{"formula": "MoSb11As12Te36", "sg": "Pm", "xc": "r²SCAN+rVV10", "calculated band-gap energy [eV]": 0.32}